Ir (Fm-3m, #225), (210) surface, unreconstructed, vicinal to (110); RPBE on rescaled PBEsol geometries (remark: not checked against measurements); work function φ: 4.8 eV [experiment: Ir (fcc, Fm-3m): work function 5 eV (single crystal, (210) face, field emission)]